Simulation summary

[DD-PBE0 on HSE06 geometries] zincblende silicon carbide, cobalt substitutional on silicon (Co_Si), 3C polytype, charge -1, spin 2, about D2d symmetry, nucleus: Si with 4 C at 1.88 to 1.89 Å, 6.16 Å from the atom with the most spin, mean of 4 alike (remark: the isotropic part lacks core polarization): isotropic ²⁹Si hyperfine coupling a = -0.47 MHz, axial ²⁹Si hyperfine coupling b (A∥ = a + 2b) = -0.16 MHz